Simulation summary

## β-Si3N4, substitutional Os on the Si site (OsSi), μ_tot(q = +2) = 2 μB, μ_tot(q = +1) = 1 μB
r²SCAN results
remark: the spin is unsure; one charge would lose its carrier to a band; from an extrapolated curve; such values missed their lab check
reorganization energy in charge state +2, from the optimized geometry of charge state +1: 0.45 eV
Huang–Rhys S of the final charge state +2 after a vertical transition at the geometry of charge state +1: 5.6

## short-circuited CoSi2(001)/Hf0.5Zr0.5O2(001)/CoSi2(001) capacitor with a ferroelectric Pca2_1 film and Si-terminated electrodes, t = 10 cation layers, ordered alloy, fluorite CoSi2 strain-matched to the film, abrupt monodomain model, P = 0 for cubic fluorite
r2SCAN+rVV10 results
remark: not checked against measurements
average out-of-plane polar off-centering of cations relative to anions in the bulk: 0.29 Å

## the reaction CH3C(CH2)OH* → CH3C(CH)OH* + H* on Ru(0001)
optB88-vdW//rev-vdW-DF2 results
remark: not checked against measurements
reaction energy for separately adsorbed reactants and products: -0.35 eV

## a-InGaZnO4 (cooling rate 270 K/ps), Ga atom (neighbours O at 1.83, 1.84, 1.85 and 1.87 Å; nearest metal Zn at 3.01 Å; 2.47 Å from the defect) at interstitial H (charge +1; as a hydroxyl; nearest metals Ga at 2.5 Å, In at 2.7 Å, Zn at 3.0 Å, In at 3.2 Å and Ga at 3.6 Å)
LAK on r2SCAN geometries results
remark: such values missed their lab check; a learned potential made the glass
⁷¹Ga quadrupolar coupling constant C_Q: -12.0 MHz
η (EFG): 0.44

## SiO2 on polar-face Al0.25Ga0.75N, N atom (bonded to 4 Ga at 1.94 to 1.95 Å; 5.8 Å into the Al0.25Ga0.75N from the interface at the N face (000-1) of Al0.25Ga0.75N) in a stack
PBEsol ΔSCF on HSE06 geometries results
remark: atoms' shifts narrowly missed their lab check; one small model of the interface
EB − ⟨EB⟩ for N 1s (average taken inside the Al0.25Ga0.75N): 0.11 eV
initial-state ΔBE(N 1s) vs. mean line in the Al0.25Ga0.75N interior: 0.19 eV
screening contribution to the N 1s binding energy shift relative to the average in the Al0.25Ga0.75N interior: -0.08 eV

## wurtzite GaN in P63mc, interstitial N next to interstitial N, in its lowest form at each charge
r²SCAN results
remark: not checked against measurements
defect relaxation volume for q = 0: 19.5 Å³
strain derivative of the formation energy in charge state 0 under tensile biaxial strain in the (001) plane: -327 meV/%
dE_f/dε for uniaxial stress ∥ [100] (ε > 0 in tension, q = 0, min. over orientations): -174 meV/%
rate of change of the formation energy with uniaxial-stress tensile strain along [100], q = 0, highest value over orientations: -16 meV/%

## tetragonal PbTiO3 in P4mm, Bi on Pb's site
HSE06 results
remark: this method missed its lab check on levels
full width at half maximum of the emission band at 300 K for hole capture at charge 0: 0.62 eV

## splitting of the Si–Si bond of the SiGe model cluster Si(GeH3)(SiH3)(OH)-SiH3 in water with OH⁻ as the etching species, 3 extra explicit H2O, [etchant] = 1 M, associative pathway
ωB97M-V/C-PCM//B3LYP-D4 results
remark: this method missed its lab check
relative free energy of the product complex (PC) at 25 °C, with the sum of the isolated reactants set to zero: -103.0 kJ/mol

## amorphous SiO2 with 4.1 OH per nm², gain peak (mostly the O-H stretch of hydrogen-bonded OH bonded to Si; the lower in wavenumber of 2 such) in the infrared difference spectrum (after less before, reacting groups only, field normal to the surface, 20 cm-1 line width) of the step O-H* + SiMe2(NMe2)2 → O-SiMe(NMe2)2* + CH4, 1.5 nm² cell
r2SCAN+rVV10 results
remark: such values missed their lab check in r2SCAN+rVV10; one small patch, and a learned potential made the glass; the product may have lower forms
harmonic frequency: 2836 cm⁻¹

## homogeneous gas-phase protolytic reaction between SiH2Cl2 and CH3CH(CH3)OH producing SiHCl2OCH(CH3)2 and H2
CCSD(T)//ωB97X-D3(BJ) results
ΔH of reaction at 298 K: -112.2 kJ/mol

## amorphous indium gallium zinc oxide with an atomic ratio of In:Ga:Zn = 1:3:2, O atom (bonded to 1 In, 1 Ga and 1 Zn; 2.83 Å from the defect) at an O vacancy (charge 0; the missing O was bonded to 2 In, 1 Ga and 1 Zn; nearest metals In at 1.8 Å, In at 1.9 Å, Ga at 2.2 Å, Zn at 2.5 Å and Ga at 3.6 Å)
r²SCAN results
remark: such values missed their lab check; a learned potential made the glass
oxygen-17 quadrupolar coupling C_Q: 4.69 MHz
η (EFG): 0.65

## Nb-doped 2H-MoS2 (P63/mmc) with 4.17% of Mo sites substituted (7.7×10²⁰ cm⁻³), non-SOC calculation, bulk layered phase, ordered array of charge-neutral dopants, undoped lattice constants from r2SCAN+rVV10
LAK on r2SCAN+rVV10 geometries results
remark: the same calculation in HSE06 missed its lab check
computed bandgap shift of the undoped host with the same number of holes and a uniform compensating background: 0.005 eV
optical effective mass of the undoped host with the same number of holes in a jellium background: 0.855 m₀
unscreened plasma energy Ep of the host crystal with the same hole density compensated by jellium instead of dopant ions: 1.11 eV

## (2×1)-reconstructed Si(100) surface with one Si–OH and one Si–H per dimer, all Si–OH on the same side of the row, surface O atom (bonded to Si, and to Hf of the adsorbate; level with the adsorbate-free surface's top heavy atom; one of 2 alike) beside the adsorbed product of the step O-H* + O-Hf(NEtMe)3* → (O)2Hf(NEtMe)2* + HNEtMe (earlier: Hf(NEtMe)4 binds at O-H and loses NEtMe as HNEtMe), adsorbate coverage of 0.85 per nm²
HSE06 ΔSCF on r2SCAN+rVV10 geometries results
remark: its lab check passed, but had no case like this; the product may have lower forms
O 1s XPS binding energy referred to the vacuum level of the surface before adsorption and calibrated to a single measured peak: 535.08 eV

## gas-phase reaction MoO2H2 → MoO2H + H
a collision-limit estimate on ωB97M(2)//PBE0-D3(BJ) results
remark: not checked against measurements
log10(k∞,max/s⁻¹) at 200 °C: -15.9
log10(k∞,max/s⁻¹) at 300 °C: -10.2
log10(k∞,max/s⁻¹) at 400 °C: -6.1

## amorphous indium gallium zinc oxide with an atomic ratio of In:Ga:Zn = 10:1:1, O atom (bonded to 3 In at 2.06 to 2.15 Å), non-defective cell, melt-quench realization 1
r2SCAN with semicore states results
remark: such values missed their lab check; a learned potential made the glass
oxygen-17 quadrupolar coupling C_Q: 2.53 MHz

## Si dangling bond (Si₂Ge back-bonds) near the interface of HfO2/SiO2 with Si0.75Ge0.25(001) strained to the Si lattice, 0.4 Å into the Si0.75Ge0.25 from interface 1, the upper (001) face of Si0.75Ge0.25 against SiO2, total charge +1, reaction: Si-H → bare Si + H in a nearby bond
HSE06 results
remark: one path at one site in one model; the products have a lower arrangement; this method missed its lab check
energy of the final state relative to the neutral passivated site alone and a hole at the valence edge of Si0.75Ge0.25: 1.95 eV